α-cristobalite SiO2(101) with 4.9 single silanols per nm², band of the bend of OH bonded to Si (mixed with the Si-O stretch of OH bonded to Si; motion of the slab's own bonds; the lower in wavenumber of 2 such; one mode per cell) at the reacting site before the step O-SiMe3* + [AlMe2(OiPr)]2 → O-Al2Me3(OiPr)2* + SiMe4 (earlier: SiMe3(NMe2) binds at O-H and loses NMe2 as HNMe2), 1.6 nm² cell
functional: r2SCAN+rVV10
remark: such values missed their lab check in r2SCAN+rVV10
harm. freq.: 889 1/cm

BPSG with an atomic ratio B:P:Si = 3:2:14 (modeled as Si28B6P4O75), reaction B-O + H2S → B-SH + H-O of one molecule with one B-O bond, minimum over the sampled bonds of this type
functional: r2SCAN on r2SCAN+rVV10 geometries
remark: the same calculation in r2SCAN+rVV10 missed its lab check on reaction energies; the glass is a bond-switching model
reaction energy relative to the gas-phase molecule and the pristine glass (negative = exothermic): 0.22 eV

wurtzite GaN (P6_3mc), Zn–Be complex (Zn_Ga–Be_Ga), charge -1, spin 1/2, about C1 symmetry, nucleus: Be with 4 N at 1.80 to 1.83 Å, part of the defect, 1.81 Å from the atom with the most spin
functional: HSE06
site-projected net spin of p character (PAW sphere): -0.004 electrons

initially bare GaAs(110), after adsorbing 8.9 HBr per nm², 1.35 nm² cell
functional: r2SCAN+rVV10
remark: a rebuilt layer, which a real surface needn't reach; this method missed its lab check on level shifts
vacuum level offset between the modified and unmodified surfaces (modified minus unmodified), referenced to the bulk-like region of the slab: 0.21 eV

ordered Hf0.5Zr0.5O2 (Pc), H–Al complex (H_i–Al_Hf), polar orthorhombic phase, Hf and Zr in alternate (001) planes, charge +1, spin 1/2, about C1 symmetry, nucleus: O with 1 H at 0.98 Å, 1 Al at 1.94 Å, 1 Zr at 2.43 Å and 1 Hf at 2.59 Å, 2.48 Å from the atom with the most spin
functional: HSE06
remark: a lower, rearranged state exists
oxygen-17 hyperfine interaction tensor eigenvalue closest to zero: -11.5 MHz
¹⁷O A-tensor eigenvalue of intermediate magnitude: -11.8 MHz
largest-magnitude principal value of the ¹⁷O hyperfine tensor: -46.0 MHz
core contribution to the ¹⁷O Fermi contact term: 9.13 MHz

amorphous In-Ga-Zn-O (In:Ga:Zn = 1:4:1), Ga atom (bonded to 5 O; to 6 O without the defect; 2.36 Å from the defect) at an O vacancy (charge 0; the missing O was bonded to 1 In, 1 Ga and 2 Zn; nearest metals Zn at 1.7 Å, In at 1.7 Å, Zn at 1.8 Å, Ga at 2.4 Å and Ga at 3.6 Å)
functional: r2SCAN
remark: such values missed their lab check; a learned potential made the glass
quadrupole interaction constant C_Q of the ⁷¹Ga nucleus: -13.1 MHz
asymmetry parameter of the nuclear quadrupole interaction: 0.60

(001) surface of monoclinic ZrO2, hydroxylated with 7.5 bridging OH per nm², reaction O-TiCl3* + H2O → O-TiCl2(OH)* + HCl (co-reactant's ligand exchange; following O-H* + TiCl4 → O-TiCl3* + HCl; the grafted Ti is bonded to two O and one OH of the surface), 1.07 nm² surface cell
functional: HSE06-D3(BJ)//r2SCAN+rVV10
calculated band gap of the thin slab before the reaction step (surface states included): 4.09 eV
energy of the slab's highest occupied state with respect to vacuum prior to reaction: -8.36 eV
energy of the slab's lowest unoccupied state relative to the vacuum level before reaction: -4.28 eV
calculated thin-slab Eg including surface states after reaction and desorption of any gaseous byproduct: 4.52 eV
slab HOMO energy vs. vacuum after reaction (any gas-phase product removed): -8.31 eV
vacuum-referenced LUMO level of the slab after the step and desorption of any gaseous product: -3.78 eV

bare Ti(0001), ordered monolayer of the carboxylic acid C9H18O2 (R-COOH → RCOO* + ½ H2, R = octyl), 4.49 molecules per nm², 1 per cell
functional: rev-vdW-DF2
remark: this kind of calculation missed its lab check; r2SCAN+rVV10's magnetism here may be an artefact; a carboxylate has bent over, and binds through its carbon too; without spin, though the layer may be magnetic
height of the monolayer's topmost atom above that of the uncoated surface, excluding hydrogen atoms: 9.8 Å

α-Al2O3, Cu–Ga complex (Cu_i–Ga_Al), charge +2, spin 1/2, about C1 symmetry, nucleus: O with 1 Cu at 1.90 Å, 3 Al at 1.90 to 2.09 Å and 1 Ga at 2.17 Å, 1.9 Å from the atom with the most spin
functional: HSE06
site-projected net spin of p character (PAW sphere): 0.077 electrons

bare TiC(100), ordered monolayer of the carboxylic acid C5H10O2 (R-COOH → RCOO* + ½ H2, R = butyl)
functional: optB88-vdW on rev-vdW-DF2 geometries
remark: not checked against measurements; a small difference, which magnifies errors
incremental reaction energy per added molecule (3.57 → 4.29 nm⁻², negative if exothermic): -1.4 eV
incremental reaction energy per added molecule (4.29 → 5.36 nm⁻², negative if exothermic): -1.4 eV

N2 adsorbed on the MeCp-precovered Rh(111) surface (1.9 MeCp/nm²), 1.57 nm² surface supercell
functional: rev-vdW-DF2
closest N(ads)–Rh(surf) contact: 1.90 Å
N–N bond distance in the adsorbate: 1.12 Å

clean Ag(111), ordered monolayer of the amine C8H19N (R-NH2 → RNH2*, R = octyl), molecules packed at 3.97 per nm², 2 to a cell
functional: BEEF-vdW on rev-vdW-DF2 geometries
remark: not checked against measurements
bare-surface work function Φ0: 4.64 eV

orthorhombic TiSi (Pnma), Co-on-Si substitution (Co_Si)
functional: optB86b-vdW on r2SCAN geometries
atomic magnetic moment of cobalt: 0 μ_B

amorphous In-Ga-Zn oxide (In:Ga:Zn = 1:2:1), O atom (bonded to 2 Ga and 1 Zn; 2.85 Å from the defect) at interstitial H (charge -1; as H on metal; nearest metals Ga at 1.5 Å, Zn at 2.3 Å, Ga at 3.1 Å, Ga at 3.2 Å and Ga at 3.2 Å)
functional: r2SCAN
remark: such values missed their lab check; a learned potential made the glass; usually not the lowest form at this charge
electric quadrupole coupling constant C_Q of the O-17 nucleus: 5.19 MHz
asymmetry parameter of the nuclear quadrupole interaction: 0.47

amorphous In-Ga-Zn-O (In:Ga:Zn = 3:1:1), O atom (bonded to 3 In and 1 Zn; 3.31 Å from the defect) at interstitial H (charge -1; as H on metal; nearest metals Ga at 1.8 Å, In at 1.9 Å, Zn at 3.0 Å, In at 3.4 Å and In at 3.4 Å)
functional: HSE06 on r2SCAN geometries
remark: such values missed their lab check; a learned potential made the glass; usually not the lowest form at this charge
electric quadrupole coupling constant C_Q of the O-17 nucleus: -2.08 MHz

beta-Ga2O3, Ti–Li complex (Ti_Ga–Li_Ga), charge +1, spin 1, on the Ga site with 4 O at a mean 1.84 Å and the Ga site with 6 O at a mean 2.00 Å, about C1 symmetry, nucleus: O with 2 Ga at 1.89 to 2.01 Å and 1 Li at 1.95 Å, 3.06 Å from the atom with the most spin
functional: HSE06
site-projected net spin of p character (PAW sphere): 0.651 electrons

Ti2N (P42/mnm), dissolved Sb, rich limits set by the pure elements or spontaneous vacancies, ignoring other compounds
functional: RPBE on r2SCAN geometries
remark: the same calculation in r2SCAN missed its lab check; may not be converged with the cell's size; this route is in doubt
activation energy for Ti-vacancy-mediated diffusion at equilibrium under Ti-rich conditions, referenced to the most stable site: 3.85 eV
equilibrium activation energy for diffusion by the Ti vacancy mechanism, relative to its most stable site (N-rich limit): 2.08 eV

(110)-oriented CuCl surface, reaction Cu(dmpe)* + Cl* → Cu vacancy + CuCl(dmpe)(g) (dmpe = 1,2-bis(dimethylphosphino)ethane) at a top Cu atom (originally bonded to 3 Cl), surface unit cell of 1.60 nm²
functional: HSE06-D3(BJ)//r2SCAN+rVV10
remark: not checked against measurements; the whole slab distorted, so it may not be the real surface
desorption energy (E_des) of the etch product: 3.17 eV

bare TiN(100), one impact of a neutral 25 eV Ar atom, incident along the normal, on a line that passes 1.08 Å from N at the top and 1.12 Å from Ti 0.2 Å below the top, slab at 0 K, at the moment of the greatest force on the projectile
functional: r2SCAN molecular dynamics
remark: one trajectory, not a mean
net force on the projectile: 31.5 eV/Å
d(projectile–nearest Ti): 1.68 Å
projectile depth coordinate measured from the host's highest atom (positive into the solid): -0.97 Å
projectile kinetic energy Ek: 6.91 eV

gaseous LaH(NMe2)2, name: bis(dimethylamido)hydridolanthanum
functional: binary-encounter-Bethe (BEB) theory on G0W0 levels//ωB97X-D3(BJ)
remark: not checked against measurements
total electron impact ionisation cross-section at 50 eV: 24.2 Å²
total electron impact ionisation cross-section at 70 eV: 25.0 Å²
total electron impact ionisation cross-section at 100 eV: 24.0 Å²
total electron impact ionisation cross-section at 200 eV: 18.6 Å²
total electron impact ionisation cross-section at 500 eV: 10.7 Å²
total electron impact ionisation cross-section at 1000 eV: 6.45 Å²

amorphous Ga-Zn-O with Ga:Zn = 5:1, Ga atom (bonded to 4 O; 2.85 Å from the defect) at interstitial H (charge -1; as H on metal; nearest metals Zn at 1.6 Å, Ga at 1.8 Å, Ga at 2.7 Å, Ga at 2.8 Å and Ga at 2.8 Å)
functional: r2SCAN
remark: not checked against measurements; a learned potential made the glass; usually not the lowest form at this charge; without the cell's charged background, about 0.2 eV higher per unit of positive charge; with the core hole its sign may differ
initial-state gallium 1s core-electron binding energy minus its mean value in the film without defects: -0.02 eV
initial-state ΔBE(Ga 1s) vs. the same atom without the defect: -0.07 eV

amorphous In-Zn-O with In:Zn = 1:5, Zn atom (bonded to 4 O; 1.67 Å from the defect) at an O vacancy (charge 0; the missing O was bonded to 1 In and 3 Zn; nearest metals Zn at 1.7 Å, Zn at 1.9 Å, Zn at 2.0 Å, In at 2.6 Å and Zn at 3.1 Å)
functional: r2SCAN
remark: not checked against measurements; a learned potential made the glass; it may ionize in a larger cell; with the core hole its sign may differ
initial-state zinc 1s core-electron binding energy minus its mean value in the film without defects: 0.36 eV
initial-state ΔBE(Zn 1s) vs. the same atom without the defect: 0.29 eV

ferroelectric orthorhombic HfO2, Y–Y complex (Y_Hf–Y_Hf), charge -1, spin 1/2, about C1 symmetry, nucleus: O with 2 Hf at 2.12 to 2.15 Å, 1 O at 2.37 Å and 1 Y at 2.38 Å, with the most spin
functional: r2SCAN on HSE06 geometries
remark: this charge is never the stable one; the electron may be partly the host's own
¹⁷O nuclear quadrupole coupling e²Qq/h: -9.52 MHz
spin-up minus spin-down electron count in the atom's Voronoi cell: 0.577 electrons

ligand exchange reaction [Ce(H2O)8]³⁺ + C5H8NO2⁻ → [Ce(C5H8NO2)(H2O)7]²⁺ + H2O in water, ligand, in any protonation state: L-prolinate
functional: r2SCAN-D4/SMD//B3LYP-D4 with no outer waters
remark: the same calculation in ωB97M-V/SMD missed its lab check; the method's mean absolute error on like measurements is 10.1 log units; Ce's f orbital was held fixed, which can move it by several kJ/mol
log₁₀ K_bind (25 °C): 8.1